Relaxed structures from a DFT study of interstitial O in Zn4SeS3 (P-43m)

They can include metastable forms and reference structures, such as a clean host or a free molecule. Learned potentials proposed many of the starting structures, and made any amorphous part.

A periodic cell (OS36Se12Zn48, charge +2), relaxed in r2SCAN:
97
Lattice="5.4591 10.9182 5.4591 5.4591 5.4591 -10.9182 -5.4591 10.9182 -5.4591" pbc="T T T"
Zn 1.16 14.697 -12.193
Se 0.006 16.377 -10.963
S 2.747 8.168 -10.886
Se 0.017 10.857 -10.866
S 2.726 13.62 -10.92
S 2.678 19.141 -10.919
Zn 4.013 9.628 -9.528
Zn 1.372 12.328 -9.495
Zn -1.41 14.981 -9.541
Zn 4.043 14.994 -9.531
Zn 1.398 17.767 -9.52
Zn 4.036 20.419 -9.514
S 2.697 10.959 -8.172
S -0.014 13.671 -8.191
S 5.454 13.678 -8.206
S 2.719 16.374 -8.206
S 5.452 19.084 -8.207
S 2.692 21.795 -8.2
S 5.39 24.316 -8.16
S 5.361 8.359 -8.11
Zn 4.03 6.855 -6.866
Zn 1.382 9.523 -6.874
Zn -1.393 12.312 -6.89
Zn 4.051 12.36 -6.87
Zn 1.385 14.998 -6.856
Zn 4.035 17.773 -6.872
Zn 1.374 20.404 -6.874
Zn 6.83 20.408 -6.858
Zn 6.858 9.639 -6.805
Zn 6.843 14.977 -6.847
Zn 3.983 23.069 -6.775
S -2.643 13.818 -5.563
Se 0.06 5.397 -5.452
S 2.729 8.211 -5.48
Se -0.035 10.917 -5.454
S 2.698 13.648 -5.476
S 8.242 13.698 -5.454
Se 5.443 16.373 -5.475
Se 0.026 16.459 -5.477
S 2.728 19.11 -5.463
Se 5.444 11.003 -5.439
S 2.738 24.521 -5.441
Se -4.788 10.669 -4.798
Zn -1.268 9.238 -4.302
Zn 1.425 6.868 -4.093
Zn 4.066 9.538 -4.081
Zn 1.407 12.308 -4.061
Zn 6.887 12.347 -4.052
Zn 4.062 14.942 -4.092
Zn -1.345 15.102 -4.063
Zn 6.848 17.722 -4.067
Zn -4.042 12.988 -4.048
Zn 1.42 17.801 -4.04
Zn 4.066 20.375 -4.04
Zn 9.526 14.861 -3.906
S -3.181 10.34 -3.186
S 2.749 5.498 -2.77
S 5.442 8.185 -2.765
O -2.788 11.82 -2.795
S 0.009 13.687 -2.789
S 2.729 16.331 -2.777
S 0.043 2.708 -2.714
S 0.003 8.157 -2.737
S 2.722 10.914 -2.744
S 5.465 13.649 -2.736
S 8.212 16.353 -2.737
S 5.482 19.06 -2.724
S 0.018 19.154 -2.682
S 2.734 21.811 -2.712
Zn 4.147 17.607 -1.482
Zn 1.395 4.171 -1.448
Zn -1.423 6.84 -1.426
Zn 4.049 6.891 -1.414
Zn 1.392 9.532 -1.424
Zn 4.063 12.308 -1.428
Zn -1.385 12.508 -1.398
Zn 6.887 14.919 -1.403
Zn 1.421 14.957 -1.429
Zn -1.374 17.789 -1.382
Zn 1.571 20.314 -1.401
Se -0.099 10.927 -0.106
S 2.769 18.854 -0.072
Se -0.005 5.5 -0.008
S 2.719 8.22 -0.013
Se 5.456 10.91 -0.022
S 2.726 13.624 -0.016
Se -0.023 16.312 -0.034
Zn 1.332 12.296 1.319
Zn 1.399 6.904 1.391
Zn 4.085 9.511 1.377
Zn 6.86 12.262 1.387
Zn 4.076 14.942 1.364
Zn 1.395 17.606 1.391
S 2.729 5.512 2.729
S 2.704 10.906 2.693
S 2.752 16.302 2.741
Zn 3.778 12.582 3.772

A periodic cell (OS36Se12Zn48, charge -1, atomic moments summing to 0.8 μB), relaxed in r2SCAN:
97
Lattice="5.4591 10.9182 5.4591 5.4591 5.4591 -10.9182 -5.4591 10.9182 -5.4591" pbc="T T T"
O 2.728 19.097 -13.645
Zn 3.912 17.942 -12.462
Zn 1.54 20.243 -12.457
Zn 1.369 14.935 -12.293
Se 5.385 16.447 -10.99
S 2.743 13.629 -10.922
Se -0.009 16.374 -10.911
S 2.723 19.087 -10.714
Zn 4.059 15.012 -9.551
Zn 4 9.518 -9.535
Zn 1.411 12.318 -9.525
Zn -1.408 14.971 -9.529
Zn 4.071 20.438 -9.452
Zn 1.379 17.739 -9.44
S 5.26 8.166 -8.189
S 2.711 10.928 -8.189
S 0.011 13.641 -8.22
S 5.446 13.661 -8.214
S 5.477 19.08 -8.171
S 2.712 21.842 -8.161
S 5.443 24.541 -8.188
S 2.717 16.331 -8.147
Zn 1.394 9.514 -6.868
Zn -1.375 12.282 -6.924
Zn 4.117 12.265 -6.87
Zn 6.857 14.959 -6.874
Zn 4.06 17.746 -6.859
Zn 1.387 20.409 -6.86
Zn 6.853 20.423 -6.868
Zn 3.992 6.824 -6.835
Zn 1.367 14.946 -6.818
Zn 4.039 23.228 -6.847
S -2.726 13.625 -5.655
Se 5.538 10.819 -5.529
Se 0.011 10.913 -5.468
S 2.773 13.609 -5.493
Se 5.465 16.356 -5.457
S 2.717 19.067 -5.467
S 8.169 19.087 -5.481
Se 5.461 21.829 -5.463
S 2.698 8.183 -5.446
Se -5.387 10.992 -5.387
S 8.202 13.662 -5.447
Se -0.068 16.277 -5.38
Zn -1.374 9.476 -4.092
Zn 4.102 9.487 -4.093
Zn 1.479 12.279 -4.079
Zn 6.853 12.278 -4.1
Zn 4.057 14.95 -4.073
Zn 9.554 15.006 -4.068
Zn 1.362 17.736 -4.066
Zn 6.866 17.755 -4.065
Zn 4.057 20.403 -4.088
Zn 1.396 6.857 -4.046
Zn -3.91 12.483 -3.911
Zn -1.535 14.781 -3.914
S 2.734 21.795 -2.759
S 2.733 5.466 -2.747
S 0 8.173 -2.718
S 5.425 8.151 -2.685
S -2.729 10.765 -2.73
S 2.773 10.871 -2.742
S 0.204 13.625 -2.733
S 5.451 13.607 -2.744
S 8.161 16.336 -2.727
S 2.757 16.381 -2.746
S 0.015 19.12 -2.716
S 5.469 19.098 -2.746
Zn 1.387 4.058 -1.458
Zn -1.394 6.832 -1.398
Zn 1.368 9.556 -1.397
Zn 4.061 12.285 -1.397
Zn 6.831 14.945 -1.406
Zn 1.466 14.978 -1.386
Zn -1.369 17.79 -1.369
Zn 4.073 17.769 -1.42
Zn 1.393 20.465 -1.365
Zn 4.051 6.806 -1.34
Se -0.003 5.429 -0.003
S 2.706 8.202 -0.012
Se 5.462 10.896 0.008
S 2.748 13.62 0.018
S 8.172 13.638 0.006
Se 0.01 16.347 0.011
Se 5.457 16.37 0
S 2.731 19.08 -0.017
Zn 1.373 6.878 1.373
Zn 4.045 9.498 1.4
Zn 1.38 12.276 1.38
Zn 6.855 12.298 1.407
Zn 4.053 14.964 1.392
Zn 1.399 17.763 1.399
S 2.731 5.582 2.73
S 2.734 10.907 2.734
S 5.439 13.63 2.711
S 2.727 16.364 2.726
Zn 4.086 12.293 4.085

A periodic cell (OS36Se12Zn48, charge +1, atomic moments summing to 0.7 μB), relaxed in r2SCAN with forces of up to 0.25 eV/Å left:
97
Lattice="5.4591 10.9182 5.4591 5.4591 5.4591 -10.9182 -5.4591 10.9182 -5.4591" pbc="T T T"
Zn 1.201 14.752 -12.158
S 2.732 13.586 -10.893
Se 0.005 16.397 -10.926
S 2.694 19.177 -10.875
Zn 4.008 9.558 -9.534
Zn 1.374 12.283 -9.486
Zn -1.405 14.977 -9.532
Zn 4.041 14.981 -9.526
Zn 1.407 17.781 -9.501
Zn 4.061 20.467 -9.483
S 0.01 8.191 -8.198
S 5.403 8.269 -8.152
S 2.724 10.931 -8.163
S -0.016 13.645 -8.193
S 5.469 13.68 -8.204
S 2.723 16.375 -8.193
S 5.455 19.094 -8.202
S 2.695 21.831 -8.182
S 5.397 24.468 -8.203
Zn 4.036 6.849 -6.879
Zn 1.39 9.521 -6.863
Zn -1.42 12.306 -6.883
Zn 4.067 12.359 -6.87
Zn 1.383 14.981 -6.867
Zn 6.865 15.004 -6.854
Zn 4.051 17.775 -6.865
Zn 1.375 20.425 -6.859
Zn 6.851 20.41 -6.868
Zn 6.84 9.583 -6.839
Zn 4.006 23.183 -6.83
S 2.727 8.186 -5.475
Se -0.007 10.938 -5.454
S -2.693 13.728 -5.518
S 2.716 13.655 -5.474
S 8.197 13.67 -5.461
Se 0.011 16.422 -5.483
Se 5.458 16.391 -5.459
S 2.725 19.108 -5.468
S 8.191 19.099 -5.459
Se 5.465 21.818 -5.462
Se -5.369 10.94 -5.372
Se 5.438 10.961 -5.449
Zn -1.239 9.291 -4.259
Zn 1.432 6.824 -4.087
Zn 4.054 9.521 -4.076
Zn 1.419 12.323 -4.052
Zn 6.864 12.339 -4.059
Zn -4.133 12.635 -4.134
Zn -1.38 15.044 -4.081
Zn 4.061 14.968 -4.084
Zn 9.525 14.98 -4.053
Zn 1.404 17.796 -4.054
Zn 6.868 17.772 -4.055
Zn 4.056 20.421 -4.073
S -2.849 10.318 -2.85
S 0.046 13.722 -2.768
S 2.74 16.375 -2.764
S 2.755 5.469 -2.738
S 0.028 8.125 -2.728
S 5.446 8.193 -2.745
S 2.727 10.916 -2.738
O -2.701 11.888 -2.705
S 5.451 13.648 -2.737
S 8.187 16.362 -2.732
S -0.001 19.128 -2.724
S 2.728 21.821 -2.735
Zn 1.384 4.097 -1.454
Zn 4.092 17.731 -1.454
Zn -1.4 6.809 -1.401
Zn 4.046 6.896 -1.398
Zn 1.394 9.521 -1.42
Zn 4.055 12.316 -1.411
Zn 1.44 15.009 -1.4
Zn 6.845 14.963 -1.406
Zn -1.404 17.794 -1.405
Zn 1.406 20.438 -1.399
Zn -1.306 12.59 -1.311
Se -0.066 10.925 -0.068
S 2.715 19.011 -0.063
Se 0.007 5.453 0.005
S 2.715 8.218 0.006
Se 5.459 10.93 -0.004
S 2.719 13.635 -0.005
S 8.181 13.649 0.004
Se -0.016 16.362 -0.019
Se 5.456 16.36 0.003
Zn 1.399 6.875 1.397
Zn 4.064 9.543 1.403
Zn 1.383 12.294 1.381
Zn 6.863 12.312 1.403
Zn 4.054 14.95 1.392
Zn 1.391 17.716 1.389
S 2.728 5.478 2.727
S 2.742 10.94 2.74
S 5.46 13.636 2.731
S 2.729 16.353 2.727
Zn 4.092 12.311 4.093

A periodic cell (OS18Se6Zn24), relaxed in r2SCAN with forces of up to 0.32 eV/Å left:
49
Lattice="-5.4591 -5.4591 5.4591 -5.4591 5.4591 5.4591 -5.4591 0 -10.9182" pbc="T T T"
Zn -6.865 -1.402 -9.494
S -8.176 -0.002 -8.146
Zn -9.518 -1.402 -6.823
Zn -6.899 1.222 -6.638
Se -10.918 0.028 -5.454
S -8.194 -2.734 -5.421
S -8.212 2.706 -5.416
Se -10.926 5.445 -5.439
Se -5.432 -0.126 -5.308
Zn -9.502 -4.105 -4.062
Zn -9.543 1.401 -4
Zn -6.89 -1.466 -3.948
O -12.015 -2.175 -2.77
S -8.209 -0.015 -2.676
S -2.717 -0.025 -2.694
S -10.936 2.731 -2.69
S -5.489 2.71 -2.728
S -10.694 -3.01 -2.371
Zn -14.944 -1.395 -1.409
Zn -4.071 -1.396 -1.374
Zn -12.344 1.383 -1.394
Zn -6.856 1.382 -1.367
Zn -9.518 4.031 -1.362
Zn -6.866 -4.095 -1.345
Zn -9.411 -1.42 -1.25
Se -10.945 -0.029 0.002
Se -5.446 0.006 0.04
S -8.193 2.698 0.029
S -8.122 -2.764 0.121
Zn -12.337 -1.417 1.414
Zn -9.566 1.392 1.403
Zn -4.034 1.423 1.435
Zn -6.868 4.037 1.421
Zn -9.51 -4.082 1.462
Zn -6.851 -1.344 1.469
S -5.449 2.737 2.745
S -5.497 -2.682 2.788
S -13.65 -0.024 2.771
S -8.219 0.034 2.751
S -10.927 2.687 2.802
Zn -9.575 -1.386 4.023
Zn -6.863 -4.068 4.08
Zn -6.864 1.429 4.063
S -8.265 -2.733 5.386
Se -10.93 -0.02 5.495
S -8.201 2.741 5.477
Zn -7.138 -1.162 6.651
Zn -9.617 1.495 6.862
S -8.321 0.142 8.188

A periodic cell (OS18Se6Zn24), relaxed in r2SCAN with forces of up to 0.57 eV/Å left:
49
Lattice="-5.4591 -5.4591 5.4591 -5.4591 5.4591 5.4591 -5.4591 0 -10.9182" pbc="T T T"
S -8.103 -0.138 -8.176
Zn -6.858 1.382 -6.886
Zn -9.42 4.015 -6.738
S -8.224 -2.761 -5.489
Se -5.467 -0.003 -5.492
S -8.12 2.668 -5.39
Zn -9.577 -4.076 -4.105
Zn -6.9 -1.389 -4.13
Zn -9.512 1.348 -4.062
S -10.955 -2.741 -2.764
S -5.494 -2.69 -2.813
S -10.946 2.658 -2.779
S -8.199 -0.038 -2.734
S -2.836 0.042 -2.745
S -5.493 2.736 -2.718
Zn -6.945 -3.965 -1.529
Zn -9.599 4.038 -1.475
Zn -9.575 -1.401 -1.422
Zn -4.125 -1.407 -1.424
Zn -12.377 1.367 -1.445
Zn -6.883 1.398 -1.415
S -8.299 2.706 -0.089
S -8.242 -2.714 -0.031
Se -10.967 -0.005 -0.024
Se -5.491 0.001 0.005
Zn -7.154 4.3 1.116
Zn -9.584 -4.015 1.378
Zn -12.321 -1.389 1.429
Zn -6.901 -1.41 1.381
Zn -3.924 1.219 1.4
Zn -9.562 1.389 1.379
O -5.561 3.522 1.787
S -5.501 -2.746 2.701
S -13.712 -0.001 2.688
S -8.242 -0.027 2.708
S -5.18 2.456 2.941
Zn -6.904 -4.06 4.019
Zn -4.09 -1.448 4.033
Zn -9.581 -1.407 4.097
Zn -6.93 1.342 4.062
Se -11 0.133 5.292
Se -5.47 -0.033 5.44
S -8.243 2.703 5.418
Se -5.496 5.427 5.401
S -8.224 -2.76 5.458
Zn -6.902 -1.418 6.838
Zn -9.596 1.36 6.827
Zn -6.843 3.969 6.79
S -8.253 -0.041 8.161

A periodic cell (OS18Se6Zn24, charge +1, atomic moments summing to 0.7 μB), relaxed in r2SCAN with forces of up to 0.53 eV/Å left:
49
Lattice="-5.4591 -5.4591 5.4591 -5.4591 5.4591 5.4591 -5.4591 0 -10.9182" pbc="T T T"
Zn -6.909 1.439 -6.825
S -8.217 -2.703 -5.467
Se -5.506 -0.012 -5.456
S -8.159 2.787 -5.354
Zn -9.583 -3.989 -4.071
Zn -6.896 -1.415 -4.047
Zn -9.545 1.425 -4.034
S -5.511 2.12 -2.778
S -11.017 -2.717 -2.744
S -5.47 -2.705 -2.725
S -8.31 -0.094 -2.729
S -2.645 -0.071 -2.718
S -10.943 2.764 -2.731
Zn -6.879 -3.988 -1.385
Zn -9.64 -1.452 -1.387
Zn -14.941 -1.354 -1.359
Zn -4.041 -1.416 -1.406
Zn -12.345 1.444 -1.41
Zn -9.555 4.069 -1.413
Zn -7.112 1.193 -1.274
S -8.21 -2.67 0.03
Se -5.431 0.005 -0.012
Se -10.911 0.071 -0.01
S -8.177 2.778 -0.019
Zn -9.295 -4.25 1.272
Zn -6.837 -1.367 1.424
Zn -1.414 -1.348 1.408
Zn -12.432 -1.102 1.386
Zn -4.034 1.443 1.378
Zn -9.524 1.476 1.394
Zn -6.771 4.022 1.405
S -5.461 -2.687 2.739
S -2.743 0.044 2.736
S -8.124 0.124 2.681
S -5.382 2.753 2.747
O -10.934 -1.743 2.785
S -13.742 0.119 2.79
Zn -6.855 -4.029 4.055
Zn -4.074 -1.345 4.067
Zn -9.427 -1.092 4.104
Zn -6.812 1.478 4.072
S -8.246 -2.673 5.368
Se -5.47 -5.43 5.462
Se -5.471 0.04 5.466
Se -10.949 0.09 5.495
S -8.18 2.754 5.472
Zn -6.91 -1.361 6.82
Zn -9.508 1.453 6.888
S -8.193 0.033 8.191

A periodic cell (OS18Se6Zn24, charge +1, atomic moments summing to 0.7 μB), relaxed in r2SCAN with forces of up to 0.56 eV/Å left:
49
Lattice="-5.4591 -5.4591 5.4591 -5.4591 5.4591 5.4591 -5.4591 0 -10.9182" pbc="T T T"
Zn -6.74 1.292 -7.043
O -9.241 2.963 -5.56
S -8.236 -2.7 -5.468
Se -5.456 0.009 -5.451
S -7.737 2.544 -5.288
Zn -9.542 -4.059 -4.118
Zn -6.9 -1.38 -4.085
Zn -9.786 1.285 -3.898
S -10.898 -2.699 -2.784
S -5.51 -2.717 -2.766
S -8.228 0.025 -2.739
S -2.758 0.001 -2.736
S -11.023 2.763 -2.693
S -5.403 2.714 -2.648
Zn -6.886 -4.028 -1.406
Zn -9.531 -1.405 -1.393
Zn -4.11 -1.39 -1.427
Zn -12.415 1.4 -1.378
Zn -6.876 1.398 -1.389
Zn -9.554 4.059 -1.405
S -8.216 -2.72 -0.005
Se -10.979 -0.021 -0.023
Se -5.499 -0.019 -0.008
Se -0.105 0.059 -0.012
S -8.258 2.706 -0.045
Zn -6.963 4.075 1.325
Zn -9.511 -4.047 1.409
Zn -6.899 -1.386 1.403
Zn -1.47 -1.388 1.362
Zn -9.568 1.402 1.388
Zn -4.116 1.416 1.361
Zn -12.175 -1.295 1.633
S -5.593 2.714 2.622
S -5.495 -2.717 2.716
S -13.7 0.019 2.728
S -8.234 0.017 2.714
S -2.793 0.02 2.704
Zn -4.376 4.194 3.851
Zn -6.932 -4.005 4.032
Zn -4.102 -1.392 4.04
Zn -6.931 1.431 4.039
Zn -9.51 -1.348 4.102
Se -10.971 0.013 5.45
Se -5.521 0.007 5.418
S -8.246 2.741 5.443
S -8.227 -2.709 5.471
Zn -6.903 -1.394 6.842
Zn -9.568 1.41 6.841
S -8.247 -0.019 8.191

A periodic cell (OS18Se6Zn24, charge +1, atomic moments summing to 0.7 μB), relaxed in r2SCAN with forces of up to 0.52 eV/Å left:
49
Lattice="-5.4591 -5.4591 5.4591 -5.4591 5.4591 5.4591 -5.4591 0 -10.9182" pbc="T T T"
S -8.213 0.018 -8.162
Zn -9.532 -1.381 -6.832
Zn -6.886 1.449 -6.841
S -8.22 -2.744 -5.465
Se -5.51 -0.007 -5.474
S -8.219 2.781 -5.482
Zn -9.544 -4.054 -4.062
Zn -6.914 -1.399 -4.1
Zn -9.586 1.482 -4.134
Zn -4.331 1.144 -3.723
S -8.194 0.124 -2.85
S -10.93 -2.716 -2.734
S -5.491 -2.694 -2.74
S -10.946 2.747 -2.72
S -2.736 -0.049 -2.642
S -5.586 2.741 -2.6
Zn -9.619 -1.171 -1.634
Zn -12.334 1.399 -1.396
Zn -9.544 4.06 -1.387
Zn -4.076 -1.453 -1.344
Zn -6.996 1.424 -1.334
S -7.969 -2.389 -0.323
Se -10.944 -0.013 0.003
Se -5.482 0.032 -0.014
Se -0.03 0 0.02
S -8.264 2.747 0.062
O -9.16 -2.886 0.577
Zn -12.337 -1.416 1.408
Zn -1.43 -1.379 1.429
Zn -9.574 1.385 1.408
Zn -6.891 4.045 1.424
Zn -4.076 1.421 1.456
Zn -6.728 -1.233 1.572
S -13.681 0.013 2.743
S -5.496 -2.735 2.77
S -8.258 -0.001 2.766
S -5.507 2.722 2.752
Zn -12.226 1.308 3.983
Zn -6.902 -4.046 4.122
Zn -9.575 -1.417 4.113
Zn -6.908 1.405 4.093
Zn -4.106 4.088 4.051
S -8.232 -2.722 5.496
Se -10.949 0.006 5.519
Se -5.503 -0.002 5.458
S -8.217 2.721 5.509
Zn -6.893 -1.386 6.874
Zn -9.537 1.407 6.902
S -8.216 0.007 8.202

A periodic cell (OS18Se6Zn24, charge +2), relaxed in HSE06 with forces of up to 0.29 eV/Å left:
49
Lattice="-5.4591 -5.4591 5.4591 -5.4591 5.4591 5.4591 -5.4591 0 -10.9182" pbc="T T T"
Zn -6.776 1.317 -6.974
Zn -9.382 3.962 -6.863
S -8.082 -2.527 -5.584
Se -5.335 0.038 -5.53
S -8.146 2.528 -5.543
Zn -9.476 -3.349 -4.055
Zn -6.754 -1.281 -4.081
Zn -9.495 1.279 -4.08
Zn -12.28 3.946 -3.947
O -8.233 -4.529 -2.811
S -5.395 -2.619 -2.749
S -11.015 -2.525 -2.67
S -8.147 -0.013 -2.714
S -2.666 0.011 -2.719
S -10.959 2.508 -2.716
S -5.414 2.691 -2.731
Zn -6.839 -3.822 -1.42
Zn -4.017 -1.344 -1.362
Zn -12.419 1.304 -1.369
Zn -6.834 1.393 -1.403
Zn -9.524 -1.277 -1.326
Zn -9.691 3.765 -1.282
S -8.191 -2.637 0.019
Se -5.431 0.038 0.004
S -8.137 2.71 0.018
Se -10.957 0.062 0.086
Se -15.659 -0.217 0.686
Zn -12.159 -1.68 1.18
Zn -9.442 -4.049 1.383
Zn -6.839 -1.324 1.392
Zn -4.074 1.459 1.385
Zn -6.809 4.099 1.368
Zn -9.492 1.437 1.452
S -14.075 -0.554 2.264
S -2.677 0.029 2.605
S -5.407 -2.692 2.696
S -8.174 0.029 2.732
S -5.439 2.797 2.751
Zn -7.09 -3.73 3.798
Zn -9.543 -1.335 4.019
Zn -4.038 -1.279 3.964
Zn -6.857 1.448 4.028
Se -11.003 0.068 5.338
Se -5.474 0.021 5.392
S -8.202 -2.663 5.458
S -8.13 2.78 5.458
Zn -6.916 -1.267 6.826
Zn -9.552 1.424 6.754
S -8.298 0.03 8.17

A periodic cell (OS18Se6Zn24, charge +1, net moment 1 μB), relaxed in HSE06 with forces of up to 0.21 eV/Å left:
49
Lattice="-5.4591 -5.4591 5.4591 -5.4591 5.4591 5.4591 -5.4591 0 -10.9182" pbc="T T T"
Zn -6.845 1.382 -6.943
S -8.124 -2.612 -5.529
Se -5.401 0.074 -5.492
S -8.193 2.668 -5.538
Zn -9.577 -3.694 -4.15
Zn -6.81 -1.312 -4.088
Zn -9.511 1.369 -4.09
Zn -12.292 4.072 -4.076
S -5.377 -2.61 -2.775
S -10.964 2.653 -2.763
O -8.144 -4.495 -2.726
S -10.957 -2.602 -2.704
S -8.172 0.016 -2.746
S -2.635 0.03 -2.702
S -5.396 2.681 -2.734
Zn -9.511 -1.314 -1.383
Zn -3.992 -1.328 -1.387
Zn -12.397 1.37 -1.444
Zn -6.836 1.384 -1.409
Zn -6.751 -3.738 -1.335
Zn -9.72 3.825 -1.226
S -8.195 -2.622 0.043
Se -5.435 0.03 0.003
Se -10.936 0.073 0.002
S -8.152 2.698 0.024
Se -16.257 0.047 0.094
Zn -12.104 -1.633 1.172
Zn -9.408 -4.07 1.418
Zn -6.824 -1.339 1.436
Zn -9.493 1.404 1.44
Zn -4.046 1.449 1.381
Zn -6.833 4.097 1.38
S -13.745 -0.584 2.598
S -5.438 -2.72 2.712
S -8.172 0.029 2.748
S -2.71 0.018 2.667
S -5.447 2.771 2.71
Zn -9.502 -1.378 4.04
Zn -4.052 -1.345 3.987
Zn -6.837 1.448 4.046
Zn -6.778 -4.033 4.107
S -8.177 -2.703 5.438
Se -10.978 0.046 5.352
Se -5.451 0.013 5.42
S -8.163 2.76 5.444
Zn -6.893 -1.333 6.818
Zn -9.547 1.426 6.787
S -8.249 0.014 8.139
Zn -9.515 -1.379 9.508

A periodic cell (OS18Se6Zn24), relaxed in HSE06 with forces of up to 0.24 eV/Å left:
49
Lattice="-5.4591 -5.4591 5.4591 -5.4591 5.4591 5.4591 -5.4591 0 -10.9182" pbc="T T T"
Zn -6.829 1.378 -6.923
S -8.137 -2.621 -5.535
Se -5.382 0.036 -5.507
S -8.172 2.66 -5.528
Se -10.845 -5.353 -5.407
Zn -9.517 -3.756 -4.081
Zn -6.804 -1.333 -4.099
Zn -9.506 1.383 -4.085
Zn -12.243 4.082 -4.074
S -5.371 -2.613 -2.761
O -8.153 -4.415 -2.714
S -10.968 -2.61 -2.712
S -8.162 0.014 -2.746
S -2.651 0.019 -2.739
S -10.956 2.643 -2.745
S -5.377 2.659 -2.734
Zn -6.819 -3.802 -1.402
Zn -14.973 -1.366 -1.357
Zn -9.521 -1.326 -1.387
Zn -3.984 -1.335 -1.393
Zn -12.379 1.369 -1.423
Zn -6.829 1.394 -1.405
Zn -9.576 3.877 -1.304
S -8.187 -2.615 0.041
Se -10.938 0.044 0.025
Se -5.42 0.028 0.005
S -8.143 2.673 0.051
Zn -12.178 -1.57 1.306
Zn -9.423 -4.068 1.381
Zn -6.83 -1.336 1.428
Zn -9.505 1.398 1.443
Zn -4.033 1.451 1.387
Zn -6.817 4.077 1.376
S -13.882 -0.564 2.457
S -5.44 -2.705 2.709
S -2.699 0.016 2.665
S -5.425 2.768 2.729
S -8.175 0.021 2.761
Zn -9.52 -1.385 4.045
Zn -4.044 -1.343 3.993
Zn -6.841 1.452 4.049
Zn -6.81 -4.035 4.07
Se -10.989 0.055 5.347
S -8.173 -2.693 5.437
Se -5.456 0.019 5.42
S -8.154 2.762 5.46
Zn -6.894 -1.331 6.833
Zn -9.556 1.424 6.789
S -8.257 0.019 8.153

A periodic cell (OS18Se6Zn24, charge -2), relaxed in HSE06 with forces of up to 0.12 eV/Å left:
49
Lattice="-5.4591 -5.4591 5.4591 -5.4591 5.4591 5.4591 -5.4591 0 -10.9182" pbc="T T T"
Zn -6.862 1.306 -6.844
S -8.138 -2.786 -5.694
Se -10.879 -0.032 -5.479
S -8.191 2.713 -5.536
Se -10.811 -5.383 -5.406
Se -5.51 -0.113 -5.4
Zn -9.497 1.447 -4.095
Zn -12.242 4.095 -4.086
Zn -4.068 1.298 -4.043
Zn -9.293 -3.9 -3.892
Zn -7.002 -1.612 -3.905
S -11.105 -2.789 -2.765
O -8.158 -2.737 -2.761
S -8.154 0.182 -2.758
S -10.919 2.706 -2.763
S -2.661 -0.037 -2.708
Zn -7.028 -3.897 -1.622
Zn -9.314 -1.613 -1.618
Zn -12.249 1.292 -1.466
Zn -3.963 -1.45 -1.4
Zn -6.817 1.452 -1.419
Zn -9.53 4.002 -1.374
Se -10.798 -0.114 -0.107
Se -5.443 -0.041 -0.041
S -8.13 2.72 0.016
S -8.185 -2.784 0.174
Zn -12.252 -1.455 1.313
Zn -9.454 1.313 1.33
Zn -4.057 1.39 1.347
Zn -6.834 -1.44 1.418
Zn -6.799 4.088 1.356
S -5.426 -2.769 2.702
S -10.862 -2.744 2.706
S -13.616 -0.242 2.705
S -8.126 -0.026 2.734
S -2.74 -0.017 2.664
S -10.674 2.676 2.703
S -5.429 2.724 2.708
Zn -9.535 -1.367 4.035
Zn -4.025 -1.436 3.987
Zn -6.793 -4.096 4.069
Zn -6.813 1.387 4.054
Se -10.978 0.068 5.344
S -8.202 -2.753 5.382
S -8.111 2.71 5.488
Zn -6.896 -1.442 6.804
Zn -9.534 1.362 6.787
S -8.202 -0.029 8.109
Zn -9.52 -1.365 9.51

A periodic cell (OS18Se6Zn24, charge -1, net moment 1 μB), relaxed in HSE06 with forces of up to 0.14 eV/Å left:
49
Lattice="-5.4591 -5.4591 5.4591 -5.4591 5.4591 5.4591 -5.4591 0 -10.9182" pbc="T T T"
Zn -6.877 1.318 -6.835
S -8.133 -2.785 -5.687
Se -10.886 -0.049 -5.487
S -8.191 2.711 -5.487
Se -10.823 -5.4 -5.419
Se -5.492 -0.096 -5.415
Zn -9.5 1.376 -4.1
Zn -12.236 4.081 -4.079
Zn -9.371 -3.889 -3.972
Zn -6.926 -1.632 -3.98
Zn -4.073 1.31 -4.026
S -11.1 -2.781 -2.758
O -8.162 -2.731 -2.757
S -8.155 0.03 -2.756
S -10.867 2.706 -2.768
S -2.666 -0.035 -2.718
S -5.449 2.709 -2.748
Zn -6.941 -3.885 -1.533
Zn -9.396 -1.63 -1.536
Zn -12.24 1.306 -1.486
Zn -14.973 -1.382 -1.402
Zn -3.949 -1.442 -1.391
Zn -6.815 1.382 -1.412
Zn -9.513 4.042 -1.39
Se -10.816 -0.094 -0.092
Se -5.436 -0.056 -0.03
S -8.128 2.717 -0.03
S -8.184 -2.778 0.171
Zn -12.263 -1.421 1.327
Zn -9.437 1.324 1.324
Zn -6.829 -1.434 1.433
Zn -4.053 1.385 1.355
Zn -6.806 4.073 1.355
S -5.426 -2.775 2.707
S -13.612 -0.093 2.702
S -8.138 -0.023 2.73
S -2.725 -0.019 2.672
S -10.682 2.683 2.702
S -5.427 2.723 2.707
Zn -9.538 -1.382 4.028
Zn -4.028 -1.43 3.978
Zn -6.812 1.386 4.048
Zn -6.803 -4.091 4.067
S -8.211 -2.757 5.385
Se -10.958 0.052 5.364
S -8.103 2.704 5.486
Zn -6.908 -1.437 6.8
Zn -9.518 1.367 6.799
S -8.196 -0.032 8.125
